First-principles data

formula, case, functional, remark, "O 1s core-level binding energy (CLBE, from the surface's pre-adsorption vacuum level, aligned to one measured peak) [eV]", ΔEB(O 1s) relative to the substrate line [eV]
(101) face of alpha-cristobalite SiO2 carrying 4.9 hydroxyls per square nanometre as single silanols, "surface O atom (bonded to Si, and to Ru of the adsorbate; accepting an H bond from O; 0.5 Å below the adsorbate-free surface's top heavy atom) beside the adsorbed product of the step O-H* + Ru(EtCp)(dmpd) → O-Ru(EtCp)* + Hdmpd (dmpd = 2,4-dimethylpentadienyl), coverage 0.61 per nm²", HSE06 ΔSCF on r²SCAN+rVV10 geometries, "its lab check passed, but had no case like this; the product may have lower forms", 535.75, -2.20